trigonal ordered Ga0.5Al0.5As(11-20) (P3m1), 10.1 Å slab
functional: HSE06@PBE
calculated band gap: 1.94 eV

rock-salt sodium bromide
functional: GW (G0W0 from PBEsol)
calculated band gap: 6.54 eV
experiment: band gap = 7.4 eV